Within RPBE//r2SCAN+rVV10, the reaction Si3H8(g) → Si2H5* + SiH3* (dissociative adsorption) at the two atoms of the upper terrace's last dimer (bare Si and bare Si) on Si(001)-(2×1):H surface with SB steps of the rebonded type, bare only at the reaction site (in-plane supercell area 4.73 nm²) (remark: not checked against measurements) is found to have a pre-reaction adsorption energy, negative when bound of 0.34 eV and a reaction energy from separated reactants to product of -1.73 eV.
Within HSE06-D3(BJ)//r2SCAN+rVV10, the reaction O-SiMe3* + MoO2Cl2 → O-MoO2Cl* + SiMe3Cl (inhibitor's displacement; following O-H* + SiMe3(NMe2) → O-SiMe3* + HNMe2; the grafted Si is bonded to one O of the surface) on alpha-cristobalite SiO₂ (101) surface, single silanol coverage 4.9 /nm² (in-plane supercell area 1.63 nm²) (remark: not checked against measurements) is found to have a pre-reaction adsorption energy, negative when bound of -0.77 eV, an E_rxn (separated products vs. separated reactants) of 0.15 eV, an energy of the adsorbed products relative to the separated reactants, before desorption of -0.45 eV and an energy cost of desorbing the gaseous product from the surface of 0.60 eV.